Simulation summary

Crystal & Symmetry & Case & Functional & Remark & Result \\
\hline
N at the Σ5 (310)[001] symmetric tilt grain boundary in fcc Rh & - & one solute atom per 0.91 nm² & DFT-PBEsol & only its sign in r2SCAN was checked against measurements & Rice-Wang change in cleavage work per impurity atom (negative when embrittling), impurity left in place on cleavage -1.11 eV \\
InMe3 adsorbed on Si(100)-(2×1), with one Cl on each dimer atom & - & coverage 0.85 per nm², intact & r2SCAN+rVV10 & not checked against measurements; at best metastable, as a reacted form is lower in r2SCAN+rVV10 & electronic adsorption energy ΔE$_{ads}$, exothermic negative -0.42 eV \\
(111) face of TiN with a full O adlayer, one-third H-capped, occupying the positions of the missing next N layer & - & Al atom (bonded to 2 C and Cl, and to O of the surface) of intact adsorbed AlMe2Cl, coverage 1.08 per nm² & r2SCAN on r2SCAN+rVV10 geometries & an idealized termination & ground-state QTAIM charge of Al 2.35 e; QTAIM charge of Al in the presence of the core hole, including the hole's charge 2.50 e; extra electrons in the adsorbate's Bader volumes with the core hole relative to the ground state (overestimate of charge transfer) 0.31 \\
clean Ge(100)-p(2×2) with buckled dimers & - & reaction SiMe3(NMe2) → SiMe3* + NMe2* (dissociative adsorption), 1.28 nm² cell & rev-vdW-DF2//r2SCAN+rVV10 & not checked against measurements & adsorption energy before reaction (negative if bound) -1.17 eV; reaction energy with the separated reactants as the zero of energy, to the product -1.08 eV \\
Ni$_{2}$Si & Pnma & nickel-on-silicon antisite (Ni$_{\mathrm{Si}}$) & r2SCAN + dilute-defect thermodynamics & not checked against measurements & effective defect formation energy E$_{f}$,eff from the local Arrhenius slope of concentration at 300 °C, stoichiometric compound 0.87 eV; E$_{f}$^eff (300 °C, 0.2 at.% excess Ni) 0.00 eV; E$_{f}$^eff (300 °C, 0.2 at.% excess Si) 3.47 eV \\
non-resonant production of the Ga⁺/Br⁻ ion pair by electron impact on gaseous GaBr & - & - & CCSD(T)//ωB97X-D3(BJ) & not checked against measurements & 0 K thermochemical limit for the reaction 6.83 eV \\
Ru & P6$_{3}$/mmc & unsupported nanowire of diameter 1.21 nm with its axis along [2-1-10], made, 23 atoms per repeat & DFT (r2SCAN) & this method missed its lab check on elements' work functions; magnetic here, unlike the bulk, perhaps spuriously & work function 4.67 eV \\
cleavage of the Al(NH2)2–Cl bond in gas-phase AlCl(NH2)2 & - & - & CCSD(T)//ωB97X-D3(BJ) & not checked against measurements & D_0 5.24 eV \\
phosphosilicate glass (PSG) with P:Si = 1:8 (Si$_{32}$P$_{4}$O$_{74}$ model) & - & one triplet O2 molecule, at one cell's bottleneck, in a ring of 9 Si, 1 P and 10 O atoms, centred 2.06 Å from the nearest atom of the undisturbed glass, closest contact O to O 2.51 Å & r2SCAN+rVV10 & not checked against measurements; the glass is a bond-switching model; the search can miss sites where the gas takes an electron or reacts & gas permeation barrier, taken as the maximum insertion energy along the easiest path through the glass with respect to the free gas 0.54 eV; bottleneck energy of the easiest diffusion path through the glass, relative to the most stable site 0.82 eV; ZPE correction to the permeation barrier 0.05 eV \\
SiC & P6$_{3}$mc & aluminum substituting for carbon at a (0001) quadruple Shockley-type stacking fault, (4,4) in Zhdanov notation,, 4H polytype, Zhdanov numbers counted towards the Si face, charge -1, relative to its cubic site in the bulk on the polar fault's lower-energy side & HSE06 on r2SCAN geometries (VASP) & not checked against measurements; uncertain by about 0.01 eV from the potential step across the fault & site energy ΔE in a hexagonal (h) stacking environment, 0.9 Å from the centre of the planar defect towards the cation-terminated face 0.107 eV; E$_{site}$ (cubic stacking, 1.6 Å from the fault midplane toward the anion face) 0.079 eV \\
amorphous SiO2 with 4.1 OH per nm² & - & etch step (*O)2Si(OH)2 + HCOOH(g) → (*O)Si(OCHO)(OH)2 + *OH (HCOOH breaking the Si-O back bond; once the site has reacted with 1 H2O), at the Si that starts bonded to O at 1.61, O at 1.63, O at 1.63 and O at 1.63 Å, whose 1.63 Å bond breaks, 1.45 nm² cell & rev-vdW-DF2//r2SCAN+rVV10 & r2SCAN+rVV10 missed its lab check on barriers; one patch of a glass that a learned potential made; one site of one small amorphous model; the surface is metastable, as it has a lower form & activation barrier relative to the adsorbed reactants 1.35 eV; transition-state energy relative to the separated reactants 0.53 eV; energy barrier for the reverse reaction 0.52 eV \\
a-InGaZnO$_{4}$ & - & Ga atom (with a share of the trapped electrons; neighbours O at 1.88, 1.99, 2.09 and 2.11 Å; nearest metal Zn at 2.41 Å; 4.67 Å from the defect) at interstitial H (charge -1; as a hydroxyl; nearest metals Zn at 2.5 Å, Zn at 2.6 Å, In at 2.6 Å, In at 2.8 Å and Ga at 2.9 Å) & HSE06 ΔSCF on r2SCAN geometries & not checked against measurements; a learned potential made the glass; metals trap two of the electrons, and in HSE06 such forms are almost never as stable as charge +1; includes a lasting rearrangement of the glass; without the cell's charged background, about 0.2 eV higher per unit of positive charge & Ga 2p chemical shift in binding energy, referenced to the average of all Ga sites in the defect-free film -0.67 eV \\
reactant adduct in the vapor-phase ligand-exchange step RuCl2(CO)3 + AlH3 → RuHCl(CO)3 + AlH2Cl & - & spin singlet & ωB97X-D3(BJ) & - & distance between the Ru and Cl atoms whose bond is broken in the reaction 2.37 Å; Ru-Cl MBO (bond broken on reaction) 0.71; distance between the Al and H atoms whose bond is broken in the reaction 1.61 Å; Al-H MBO (bond broken on reaction) 0.90; ruthenium–hydrogen distance for the bond that the reaction forms 3.41 Å; Mayer bond order (MBO) of the Ru–H bond created during the reaction 0.00 \\
an isolated pair of neutral Fe and Co atoms & - & lowest electronic state found, the interaction energy over the bare nuclei's repulsion & scalar-relativistic r2SCAN & not checked against measurements & screening function φ(0.6 Å) 0.0341; screening function φ(0.7 Å) 0.0216 \\
the reaction chain-C6* → 2 CCC* on Mo(110) & - & chain-C6: a chain of bare carbon atoms & optB88-vdW//rev-vdW-DF2 & the same calculation in rev-vdW-DF2 missed its lab check & forward activation barrier from the adsorbed reactant 1.30 eV \\
bare m-WO$_{3}$(001) surface & - & ordered monolayer of the thiol C11H24OS (R-SH → RS* + H*, R = 11-hydroxyundecyl, H* on a surface anion) & optB88-vdW on rev-vdW-DF2 geometries & this kind of calculation missed its lab check; at one density or more, protons moved, so the layer isn't quite the equation's product & surface coverage giving the lowest energy per molecule, out of 1.84 and 3.69 3.69 molecules/nm² \\